Simulation summary

Task: estimate the DFT-PBEsol result for Mo4Rh3Pt (No. 35).
Answer: Debye temperature from elastic constants 490.5 K